At the phonons alone in r2SCAN, at 300 K level, B2 N2 Sc1 Ti2 in P3̄m1 shows an electron λ_mfp (300 K, r2SCAN, any SOC correction applied) of 9.2 nm and a ρ_ph(300 K) from r2SCAN with any SOC correction of 24.41 μΩ·cm.